Calculated properties

## La2ScAlO6 (I4/m, tetragonal), ε_biax = -0.8% in the (001) plane
GGA-PBE results
CBM effective mass: 0.66 m_0

## cubic CsSnBr3, [110] axis strained uniaxially by -1%
GLLB-SC results
CBM effective mass: 0.19 m_0

## vacancy-ordered double perovskite Cs2SnCl6, [001] axis strained uniaxially by +0.8%
LDA results
CBM effective mass: 0.43 m_0

## YNbO4 (P21), -2% biaxial strain in the (001) plane
r²SCAN results
CBM effective mass: 1.75 m_0

## AlIn2GaO6 (R3)
LDA results
CBM effective mass: 0.24 m_0

## zinc-blende Si0.5Ge0.5 (F-43m, cubic), [111] axis strained uniaxially by +1%
GFN1-xTB (tight binding) results
CBM effective mass: 0.31 m_0

## ordered Sn0.5Si0.5O2 (P2, monoclinic), under uniaxial strain of +3% in the [100] direction, other dimensions fixed
PBE+D3(BJ) results
CBM effective mass: 0.48 m_0

## Zr3GeO8 (C2/m, monoclinic)
GGA-PBEsol results
CBM effective mass: 0.63 m_0